Computed values

Li7Zn4GaN6 in C222; r²SCAN; shear modulus 94 GPa; Young's modulus 224 GPa
orthorhombic Zn2InAsTe2 in Imm2, no. 44; r²SCAN+rVV10; shear modulus 26 GPa; Young's modulus 67 GPa
cubic Mg6MnVO8 in Fm-3m, no. 225; r²SCAN+U; shear modulus 117 GPa; Young's modulus 285 GPa
orthorhombic CeCoGa in Pnma, no. 62; r²SCAN; shear modulus 51 GPa; Young's modulus 123 GPa
monoclinic K6FeSb5S12 in C2, no. 5; r²SCAN+rVV10; shear modulus 9 GPa; Young's modulus 24 GPa
cubic ScCoRuSi in F-43m, no. 216; r²SCAN; shear modulus 111 GPa; Young's modulus 283 GPa
monoclinic Ag2S3 in C2/c, no. 15; r²SCAN+rVV10; shear modulus 18 GPa; Young's modulus 48 GPa
monoclinic Au3InO6 in C2/m, no. 12; r²SCAN; shear modulus 34 GPa; Young's modulus 89 GPa
TaWO5 in C2/c; r²SCAN+U; shear modulus 106 GPa; Young's modulus 275 GPa
Na2GeSe3 in Cmc21; r²SCAN+rVV10; shear modulus 7 GPa; Young's modulus 20 GPa
Ti2BeGe3Te in P4/nmm; r²SCAN; shear modulus 42 GPa; Young's modulus 101 GPa
tetragonal V2O5 in P4/n, no. 85; r²SCAN+U; shear modulus 31 GPa; Young's modulus 70 GPa